First-principles data

amorphous InGaZnO₄ with a low mass density of 4.75 g cm⁻³, In atom (neighbours O at 2.08, 2.10, 2.11, 2.12 and 2.27 Å; nearest metal Zn at 3.00 Å), defect-free, quenched sample 8 / r2SCAN ΔSCF (remark: not checked against measurements; a learned potential made the glass) / In 3d core-level binding energy shift relative to the In average in the defect-free film -0.13 eV
In₂O₃ with an amorphous structure, In atom (with a share of the trapped electrons; neighbours O at 2.05, 2.07 and 2.29 Å; nearest metal In at 2.87 Å; 1.62 Å from the defect) at an O vacancy (charge 0; the missing O was bonded to 4 In; nearest metals In at 1.6 Å, In at 1.8 Å, In at 2.2 Å, In at 2.5 Å and In at 3.6 Å) / HSE06 ΔSCF on r2SCAN geometries (remark: not checked against measurements; a learned potential made the glass) / In 3d core-level binding energy shift relative to the In average in the defect-free film -0.43 eV
amorphous oxide of In and Zn in the atomic ratio 1:2, In atom (with a share of the trapped electrons; neighbours O at 2.18, 2.20, 2.26 and 2.36 Å; nearest metal Zn at 2.68 Å; 3.21 Å from the defect) at interstitial H (charge -1; as a hydroxyl; nearest metals Zn at 2.5 Å, Zn at 2.5 Å, Zn at 2.7 Å, In at 2.9 Å and Zn at 3.1 Å) / r2SCAN ΔSCF (remark: not checked against measurements; a learned potential made the glass; it may ionize in a larger cell; metals trap two of the electrons, and in HSE06 such forms are almost never as stable as charge +1; includes a lasting rearrangement of the glass; without the cell's charged background, about 0.2 eV higher per unit of positive charge) / In 3d core-level binding energy shift relative to the In average in the defect-free film -0.26 eV
amorphous phase of In-Ga-Zn-O with 4:1:1 cation stoichiometry, In atom (with a share of the trapped electrons; neighbours O at 2.12, 2.16, 2.22 and 2.35 Å; nearest metal In at 2.86 Å; 1.89 Å from the defect) at an O vacancy (charge 0; the missing O was bonded to 3 In; nearest metals In at 1.5 Å, In at 1.9 Å, In at 2.9 Å, In at 3.5 Å and In at 3.7 Å) / LAK ΔSCF on r2SCAN geometries (remark: not checked against measurements; a learned potential made the glass; the structure isn't a minimum in HSE06) / In 3d core-level binding energy shift relative to the In average in the defect-free film -0.19 eV
amorphous oxide of In and Ga in the atomic ratio 1:2, In atom (neighbours O at 2.19, 2.21, 2.23, 2.28 and 2.30 Å; H at 1.87 Å; nearest metal Ga at 3.14 Å; 1.87 Å from the defect) at interstitial H (charge -1; as H on metal; nearest metals In at 1.9 Å, In at 1.9 Å, Ga at 2.7 Å, Ga at 2.8 Å and Ga at 3.3 Å) / r2SCAN ΔSCF (remark: not checked against measurements; a learned potential made the glass; usually not the lowest form at this charge; without the cell's charged background, about 0.2 eV higher per unit of positive charge) / In 3d core-level binding energy shift relative to the In average in the defect-free film 0.29 eV
amorphous phase of In-Ga-Zn-O with 1:1:4 cation stoichiometry, In atom (neighbours O at 2.12, 2.13, 2.15, 2.22 and 2.46 Å; nearest metal Zn at 2.98 Å), defect-free, quenched sample 1 / LAK ΔSCF on r2SCAN geometries (remark: not checked against measurements; a learned potential made the glass) / In 3d core-level binding energy shift relative to the In average in the defect-free film 0.39 eV
amorphous phase of In-Ga-Zn-O with 3:2:1 cation stoichiometry, In atom (neighbours O at 2.12, 2.16, 2.16 and 2.22 Å; H at 1.79 Å; nearest metal In at 3.23 Å; 1.79 Å from the defect) at an O vacancy holding one H (charge -1; as H on metal; the missing O was bonded to 2 In, 1 Ga and 1 Zn; nearest metals Ga at 2.1 Å, In at 2.1 Å, Zn at 2.4 Å, In at 2.5 Å and In at 3.6 Å) / r2SCAN ΔSCF (remark: not checked against measurements; a learned potential made the glass; metals trap two of the electrons, and in HSE06 such forms are almost never as stable as charge +1; includes a lasting rearrangement of the glass; without the cell's charged background, about 0.2 eV higher per unit of positive charge) / In 3d core-level binding energy shift relative to the In average in the defect-free film -0.24 eV
amorphous phase of In-Ga-Zn-O with 1:1:2 cation stoichiometry, In atom (with a share of the trapped electrons; neighbours O at 2.16, 2.17, 2.19, 2.20 and 2.61 Å; nearest metal In at 2.96 Å; 3.96 Å from the defect) at an O vacancy holding one H (charge -1; as H on metal; the missing O was bonded to 1 In, 1 Ga and 2 Zn; nearest metals Zn at 1.9 Å, Zn at 1.9 Å, In at 2.5 Å, Ga at 2.9 Å and In at 3.4 Å) / LAK ΔSCF on r2SCAN geometries (remark: not checked against measurements; a learned potential made the glass; it may ionize in a larger cell; metals trap two of the electrons, and in HSE06 such forms are almost never as stable as charge +1; includes a lasting rearrangement of the glass; without the cell's charged background, about 0.2 eV higher per unit of positive charge) / In 3d core-level binding energy shift relative to the In average in the defect-free film -0.01 eV
Al₂O₃ on In₃GaZn₂O₈ (both amorphous), In atom (bonded to 3 O at 2.11 to 2.21 Å and 1 Ga at 2.71 Å; 1.6 Å from the defect's centre; 1.0 Å into the amorphous In3GaZn2O8 from the interface) at an O vacancy (charge 0; 0.1 Å into the amorphous In3GaZn2O8 from the interface) in a stack / PBEsol ΔSCF on HSE06 geometries (remark: atoms' shifts narrowly missed their lab check; one small model of the interface; not converged with the cell's size) / indium 3d binding energy minus its average over the interior of the amorphous In₃GaZn₂O₈ lacking the defect 0.24 eV / initial-state contribution to the In 3d core-level shift relative to the mean line position inside defect-free amorphous In₃GaZn₂O₈ 0.49 eV / core-hole screening part of the indium 3d XPS peak shift from the mean position inside the defect-free amorphous In₃GaZn₂O₈ layer -0.25 eV
amorphous In-Zn oxide (In:Zn = 2:1), In atom (with a share of the trapped electrons; neighbours O at 2.16, 2.17, 2.31 and 2.36 Å; nearest metal In at 3.04 Å; 2.89 Å from the defect) at interstitial H (charge -1; as a hydroxyl; nearest metals In at 2.3 Å, Zn at 2.3 Å, In at 2.4 Å, In at 2.5 Å and In at 2.9 Å) / HSE06 ΔSCF on r2SCAN geometries (remark: not checked against measurements; a learned potential made the glass; it may ionize in a larger cell; metals trap two of the electrons, and in HSE06 such forms are almost never as stable as charge +1; includes a lasting rearrangement of the glass; without the cell's charged background, about 0.2 eV higher per unit of positive charge) / In 3d core-level binding energy shift relative to the In average in the defect-free film -0.78 eV
amorphous In-Ga oxide (In:Ga = 3:1), In atom (neighbours O at 2.15, 2.16, 2.18, 2.22, 2.22 and 2.27 Å; nearest metal In at 3.25 Å; 2.56 Å from the defect) at interstitial H (charge +1; as a hydroxyl; nearest metals In at 2.5 Å, In at 2.6 Å, In at 2.8 Å, In at 2.9 Å and In at 2.9 Å) / HSE06 ΔSCF on r2SCAN geometries (remark: not checked against measurements; a learned potential made the glass; without the cell's charged background, about 0.2 eV higher per unit of positive charge) / In 3d core-level binding energy shift relative to the In average in the defect-free film 0.25 eV
amorphous phase of In-Ga-Zn-O with 2:1:2 cation stoichiometry, In atom (neighbours O at 2.10, 2.12, 2.13, 2.14 and 2.18 Å; nearest metal Zn at 2.97 Å; 2.17 Å from the defect) at an O vacancy (charge +2; the missing O was bonded to 3 In; nearest metals In at 2.2 Å, In at 2.9 Å, In at 3.0 Å, Zn at 3.1 Å and Ga at 3.6 Å) / LAK ΔSCF on r2SCAN geometries (remark: not checked against measurements; a learned potential made the glass; without the cell's charged background, about 0.2 eV higher per unit of positive charge) / In 3d core-level binding energy shift relative to the In average in the defect-free film 0.44 eV
amorphous oxide of In and Zn in the atomic ratio 1:1, In atom (with a share of the trapped electrons; neighbours O at 2.11, 2.14, 2.26 and 2.46 Å; nearest metal In at 2.83 Å; 1.69 Å from the defect) at an O vacancy holding one H (charge -1; as H on metal; the missing O was bonded to 3 In and 1 Zn; nearest metals In at 1.7 Å, In at 2.3 Å, In at 2.5 Å, In at 2.5 Å and Zn at 3.5 Å) / LAK ΔSCF on r2SCAN geometries (remark: not checked against measurements; a learned potential made the glass; it may ionize in a larger cell; metals trap two of the electrons, and in HSE06 such forms are almost never as stable as charge +1; without the cell's charged background, about 0.2 eV higher per unit of positive charge) / In 3d core-level binding energy shift relative to the In average in the defect-free film -0.65 eV
amorphous phase of In-Ga-Zn-O with 3:1:2 cation stoichiometry, In atom (neighbours O at 2.02, 2.09, 2.14 and 2.21 Å; H at 1.81 Å; nearest metal Zn at 3.01 Å; 1.81 Å from the defect) at an O vacancy holding two H (charge +2; as one H on metal and a hydroxyl; the missing O was bonded to 4 In; nearest metals In at 2.0 Å, In at 2.2 Å, In at 2.3 Å, In at 2.5 Å and Ga at 3.5 Å) / HSE06 ΔSCF on r2SCAN geometries (remark: not checked against measurements; a learned potential made the glass; includes a lasting rearrangement of the glass; without the cell's charged background, about 0.2 eV higher per unit of positive charge) / In 3d core-level binding energy shift relative to the In average in the defect-free film 0.17 eV
HfO₂ on InGaZn₄O₇ (both amorphous), In atom (bonded to 6 O at 2.12 to 2.41 Å; 6.0 Å into the amorphous InGaZn4O7 from the interface) in a stack / HSE06 ΔSCF (remark: atoms' shifts narrowly missed their lab check; one small model of the interface) / In 3d chemical shift from the average binding energy in the bulk-like region of the amorphous InGaZn₄O₇ 0.26 eV
amorphous In-Ga-Zn oxide (In:Ga:Zn = 2:1:1), In atom (neighbours O at 2.16, 2.16, 2.22 and 2.34 Å; H at 1.74 Å; nearest metal In at 3.15 Å; 1.74 Å from the defect) at an O vacancy holding one H (charge +1; as H on metal; the missing O was bonded to 1 In and 2 Ga; nearest metals In at 1.9 Å, Ga at 2.4 Å, Ga at 2.7 Å, Zn at 3.2 Å and Zn at 3.3 Å) / LAK ΔSCF on r2SCAN geometries (remark: not checked against measurements; a learned potential made the glass; without the cell's charged background, about 0.2 eV higher per unit of positive charge) / In 3d core-level binding energy shift relative to the In average in the defect-free film 0.05 eV
amorphous phase of In-Ga-Zn-O with 5:1:6 cation stoichiometry, In atom (with a share of the trapped electrons; neighbours O at 2.11, 2.14, 2.22 and 2.28 Å; nearest metal In at 3.09 Å; 3.44 Å from the defect) at interstitial H (charge -1; as a hydroxyl; nearest metals In at 2.5 Å, In at 2.6 Å, Zn at 2.6 Å, Zn at 2.7 Å and In at 2.9 Å) / HSE06 ΔSCF on r2SCAN geometries (remark: not checked against measurements; a learned potential made the glass; it may ionize in a larger cell; metals trap two of the electrons, and in HSE06 such forms are almost never as stable as charge +1; includes a lasting rearrangement of the glass; without the cell's charged background, about 0.2 eV higher per unit of positive charge) / In 3d core-level binding energy shift relative to the In average in the defect-free film -0.22 eV
amorphous In-Ga-Zn oxide (In:Ga:Zn = 4:2:3), In atom (neighbours O at 2.12, 2.14, 2.19, 2.20, 2.23 and 2.25 Å; nearest metal Zn at 3.17 Å), defect-free, quenched sample 1 / LAK ΔSCF on r2SCAN geometries (remark: not checked against measurements; a learned potential made the glass) / In 3d core-level binding energy shift relative to the In average in the defect-free film -0.50 eV
amorphous oxide of In and Ga in the atomic ratio 1:5, In atom (neighbours O at 2.05, 2.10, 2.11, 2.16, 2.25 and 2.36 Å; nearest metal Ga at 3.00 Å), defect-free, quenched sample 1 / LAK ΔSCF on r2SCAN geometries (remark: not checked against measurements; a learned potential made the glass) / In 3d core-level binding energy shift relative to the In average in the defect-free film -0.40 eV
indium phosphide, vacancy-oxygen pair (V_In–O_P), charge -2, atom: In with 1 O at 2.17 Å and 3 P at 2.58 Å, 2.2 Å from the defect / PBEsol ΔSCF on r2SCAN geometries (remark: such values missed their lab check, which had only other elements; one k-point can split like atoms by about 0.3 eV) / In 3d core-level binding energy shift from the defect-free crystal -0.17 eV
HfO₂ on In₂O₃ (both amorphous), In atom (bonded to 6 O at 2.11 to 2.26 Å; 0.3 Å into the amorphous HfO2 from the interface) in a stack / PBEsol ΔSCF on HSE06 geometries (remark: atoms' shifts narrowly missed their lab check; one small model of the interface; includes this model's interface dipole) / In 3d chemical shift from the average binding energy in the bulk-like region of the amorphous In₂O₃ 0.16 eV / In 3d binding-energy shift in the initial-state approximation, referenced to the mean line inside the amorphous In₂O₃ layer 0.14 eV / In 3d final-state shift vs. the mean BE inside the a-In₂O₃ layer 0.02 eV
amorphous phase of In-Ga-Zn-O with 1:3:6 cation stoichiometry, In atom (neighbours O at 2.03, 2.14, 2.34 and 2.59 Å; H at 1.73 Å; nearest metal Zn at 3.16 Å; 1.73 Å from the defect) at an O vacancy holding one H (charge -1; as H on metal; the missing O was bonded to 1 In and 2 Zn; nearest metals Zn at 1.8 Å, In at 2.1 Å, Zn at 2.8 Å, Zn at 2.8 Å and Zn at 3.0 Å) / LAK ΔSCF on r2SCAN geometries (remark: not checked against measurements; a learned potential made the glass; it may ionize in a larger cell; metals trap two of the electrons, and in HSE06 such forms are almost never as stable as charge +1; without the cell's charged background, about 0.2 eV higher per unit of positive charge) / In 3d core-level binding energy shift relative to the In average in the defect-free film 0.05 eV
a-SiO₂ on a-InGaZnO₄ (model 2), In atom (bonded to 5 O at 2.06 to 2.25 Å; 2.7 Å from the defect's centre; 0.3 Å into the amorphous InGaZnO4 from the interface) at an O vacancy with added H (charge +3; 0.4 Å into the amorphous InGaZnO4 from the interface) in a stack / HSE06 ΔSCF (remark: atoms' shifts narrowly missed their lab check; one small model of the interface; includes a wider rearrangement of the stack; atoms move off their sites; the passivant doesn't stay bonded at the defect) / In 3d core-level shift (CLS) referenced to the same atom in the defect-free cell 1.43 eV
amorphous phase of In-Ga-Zn-O with 3:1:1 cation stoichiometry, In atom (neighbours O at 2.07, 2.13, 2.17 and 2.40 Å; H at 1.82 Å; nearest metal Ga at 3.13 Å; 1.82 Å from the defect) at interstitial H (charge -1; as H on metal; nearest metals In at 1.8 Å, In at 2.2 Å, Ga at 2.6 Å, In at 2.8 Å and In at 3.4 Å) / LAK ΔSCF on r2SCAN geometries (remark: not checked against measurements; a learned potential made the glass; usually not the lowest form at this charge; includes a lasting rearrangement of the glass; without the cell's charged background, about 0.2 eV higher per unit of positive charge) / In 3d core-level binding energy shift relative to the In average in the defect-free film 0.13 eV